Computed values

Crystal & Space group & Case & Method & Result & observed \\
\hline
Tl3AsSe3 (thallium arsenic selenide) & R3m, #160 & at 3 GPa & r2SCAN & a-axis lattice constant 9.688 Å; lattice constant c 6.991 Å; D_calc 8.110 g/cm³; average nearest-neighbor distance ⟨dNN⟩ 2.697 Å; minimum first-shell distance around Tl 3.110 Å; volume strain εV -10.20 % & Tl3AsSe3 (R3m) at ambient pressure: a = 9.8, c = 7.08 Å, density 7.83 g/cm³ \\
In5GaAlN7 & R3m, #160 & - & PBE & a-axis lattice constant 3.452 Å; lattice constant c 59.63 Å; D_calc 6.224 g/cm³; average nearest-neighbor distance ⟨dNN⟩ 2.070 Å; minimum first-shell distance around Al 1.876 Å; longest Al–neighbour distance in the first coordination sphere 2.062 Å & - \\